Calculated properties

When an I_Te center (site 1 of 2) in mitrofanovite Pt3Te4 (1 in 16) is calculated with r2SCAN, the lattice constant a is 4.008 Å, the lattice constant c is 37.35 Å, the mean distance from the doped site to its 3 nearest neighbours is 2.808 Å and the change in volume per atom is 1.019 %.

We ran r2SCAN+D3(BJ) on orthorhombic ReMoS3Te [Pmn2_1, #31] and found that its lattice constant a is 3.225 Å, its lattice constant b is 5.592 Å, its lattice constant c is 12.88 Å, its density is 7.233 g/cm³, its mean distance to the nearest neighbour is 2.447 Å and its mean spacing of the layers is 6.442 Å.

We ran r2SCAN+rVV10 on a Zn_Li center in rhombohedral OsLi2Cl6 [R-3, #148] (1 in 8) and found that its lattice constant a is 6.167 Å, its lattice constant c is 17.11 Å, its mean distance from the doped site to its 6 nearest neighbours is 2.462 Å and its change in volume per atom is 0.553 %.

When a Ga_Hg center in tetragonal Zn2HgCdTe4 [P-4m2, #115] (1 in 4) is calculated with r2SCAN, the lattice constant a is 4.471 Å, the lattice constant c is 12.74 Å, the mean distance from the doped site to its 4 nearest neighbours is 2.769 Å and the change in volume per atom is 0.035 %.

We ran r2SCAN on tetragonal Al9NbTa2 [I4/mmm, #139] and found that its lattice constant a is 3.835 Å and its lattice constant c is 25.59 Å.

We ran r2SCAN on rhombohedral AlIn3Cd2O8 [R-3m, #166] and found that its lattice constant a is 6.423 Å and its lattice constant c is 15.27 Å.

When a Pb_Mo center in B2 WMo (25% Pb) is calculated with r2SCAN, the lattice constant a is 3.211 Å, the mean distance from the doped site to its 8 nearest neighbours is 2.781 Å and the change in volume per atom is 5.061 %.

When rhombohedral ZnCo4Si3 [R3, #146] is calculated with PBEsol, the lattice constant a is 6.209 Å, the lattice constant c is 7.829 Å, the density is 7.344 g/cm³, the mean distance to the nearest neighbour is 2.282 Å and the mean distance from Zn to its 13 nearest neighbours is 2.554 Å.

When an As_Se center in orthorhombic SnZnCSe [I2_12_12_1, #24] (12.5% As) is calculated with r2SCAN, the lattice constant a is 5.201 Å, the lattice constant b is 5.265 Å, the lattice constant c is 11.32 Å, the mean distance from the doped site to its 4 nearest neighbours is 2.552 Å and the change in volume per atom is -0.271 %.

When PtAl4Ge [P4/mmm] is calculated with r2SCAN, the lattice constant a is 4.269 Å, the lattice constant c is 5.857 Å, the density is 5.843 g/cm³, the mean distance to the nearest neighbour is 2.554 Å and the shortest distance between two atoms is 2.537 Å.

When a Li_Ge center (site 2 of 2) in 4H-germanium [P6_3/mmc, #194] (3.12% Li) is calculated with r2SCAN, the lattice constant a is 3.995 Å, the lattice constant c is 13.23 Å and the change in volume per atom is 0.211 %.

We ran PBEsol on a (110)-oriented slab of Al4CoRh5 (about 8 Å thick) and found that its lattice constant a is 4.172 Å, its lattice constant b is 14.92 Å, its mean distance to the nearest neighbour is 2.512 Å and its height between the outermost atoms is 6.475 Å.

We ran r2SCAN on a S_Cl center in rhombohedral CsClF2 [R-3m, #166] (1 in 8) and found that its lattice constant a is 5.023 Å, its lattice constant c is 16.25 Å, its mean distance from the doped site to its 2 nearest neighbours is 1.836 Å and its change in volume per atom is -0.423 %.

When a Ge_In center in chalcopyrite silver indium disulfide [I-42d, #122] (1 in 8) is calculated with r2SCAN, the lattice constant a is 5.887 Å, the lattice constant c is 11.29 Å, the mean distance from the doped site to its 4 nearest neighbours is 2.384 Å and the change in volume per atom is -0.638 %.

When a Hf_Ti center in tetragonal Pt9Ti2Zr [P4/mmm, #123] (1 in 4) is calculated with r2SCAN, the lattice constant a is 3.973 Å, the lattice constant c is 11.89 Å, the mean distance from the doped site to its 12 nearest neighbours is 2.814 Å and the change in volume per atom is 1.113 %.

We ran r2SCAN on Cd3Hg2Zn2S7 [R3m] and found that its lattice constant a is 4.052 Å and its lattice constant c is 70.42 Å.

When trigonal Al3In2PdY3 [P31m, #157] is calculated with r2SCAN, the lattice constant a is 7.169 Å and the lattice constant c is 4.431 Å.

When Zr substituting for Hf in Hf2MoPt [Fm-3m] (6.25% Zr) is calculated with r2SCAN, the lattice constant a is 6.573 Å, the mean distance from the doped site to its 8 nearest neighbours is 2.856 Å and the change in volume per atom is 0.203 %.

We ran PBEsol on a Co_Rh center in cubic RhFe7 [Im-3m, #229] (1 in 4) and found that its lattice constant a is 5.672 Å, its mean distance from the doped site to its 8 nearest neighbours is 2.411 Å and its change in volume per atom is -1.434 %.

When a Zn_Fe center (site 2 of 3) in monoclinic RhFe5Hf6 [C2/m, #12] (1 in 10) is calculated with PBEsol, the lattice constant a is 7.695 Å, the lattice constant b is 13.30 Å, the lattice constant c is 4.435 Å, the mean distance from the doped site to its 8 nearest neighbours is 2.745 Å and the change in volume per atom is 1.405 %.

When a Bi_Y center in cubic yttrium hexaboride (YB6) [Pm-3m, #221] (1 in 8) is calculated with r2SCAN, the lattice constant a is 4.103 Å, the mean distance from the doped site to its 24 nearest neighbours is 3.027 Å and the change in volume per atom is 1.054 %.

When rhombohedral Sb3Se4 [R-3m, #166] is calculated with r2SCAN+D3(BJ), the lattice constant a is 4.191 Å and the lattice constant c is 37.41 Å.

When Ga2Al5GeSb8 [C2] (middle pair) is calculated with r2SCAN, the lattice constant a is 8.758 Å, the lattice constant b is 24.68 Å, the lattice constant c is 8.779 Å and the shortest distance between the two Ge atoms is 6.207 Å.

When tetragonal CdCoMnSi [P4mm, #99] is calculated with PBEsol, the lattice constant a is 2.746 Å, the lattice constant c is 6.851 Å, the density is 8.179 g/cm³, the mean distance to the nearest neighbour is 2.455 Å and the shortest distance between two atoms is 2.301 Å.